Computed values

Task: estimate the r2SCAN result for Bi segregated at the Σ5 (210)[001] symmetric tilt grain boundary in fcc Cu (on a Cu site at a distance of 1.7 Å from the grain boundary plane, 1 solute atom per 0.86 nm² of boundary) (remark: this method missed its lab check).
Answer: impurity segregation energy with respect to the substitutional position in bulk Cu (negative = attractive) -0.97 eV